AgCu2PSe4 (space group I-42m), (101) surface by r2SCAN+rVV10 => surface formation energy 0.46 J m⁻²
ZnIr₂Si (space group Fm3̄m, No. 225), (110) face by DFT-r2SCAN => surface formation energy 1.14 J m⁻²
Y₁₅CrO₃₂ (space group Cm, No. 8), (010) face by DFT-r2SCAN => surface formation energy 1.29 J m⁻²
NiW₃B₃ (space group Cmcm, No. 63), (130) face, no spin by DFT-r2SCAN => surface formation energy 3.04 J m⁻²
Th2CI3 (space group Pbcn), (010) surface by r2SCAN+D4 => surface formation energy 0.16 J m⁻²
Lu2Ge2O7 (space group C2/m), (20-1) surface by DFT-r2SCAN => surface formation energy 1.14 J m⁻²
CrB-type GaLa, (010) face by r2SCAN+rVV10 => surface formation energy 0.69 J m⁻²
Ti₁₅ZrSr₈Ba₈O₄₈ (space group I4mm, No. 107), (112) face by DFT-r2SCAN => surface formation energy 1.45 J m⁻²
Pd₄Se (space group P4̄2₁c, No. 114), (201) face by DFT-r2SCAN => surface formation energy 1.20 J m⁻²
Al₂₇Cu₉As₁₇NSe₁₈ (space group Pmm2, No. 25), (001) face by DFT-r2SCAN => surface formation energy 0.50 J m⁻²
Ag2HgGeSeS3 (space group Pc), (101) surface by DFT-r2SCAN => surface formation energy 0.29 J m⁻²
La3Pt4Al7 (space group C2/m), (20-1) surface by r2SCAN+rVV10 => surface formation energy 1.46 J m⁻²
Al₄CoCe (space group Pmma, No. 51), (101) face by DFT-r2SCAN => surface formation energy 1.47 J m⁻²
LiTa3O8 (space group C2/c), (010) surface by DFT-r2SCAN => surface formation energy 1.21 J m⁻²
Co₄Mn₃Ge (space group Im3̄m, No. 229), (211) face by DFT-r2SCAN => surface formation energy 2.46 J m⁻²
NiMo₃B₃ (space group Cmcm, No. 63), (131) face, no spin by DFT-r2SCAN => surface formation energy 3.23 J m⁻²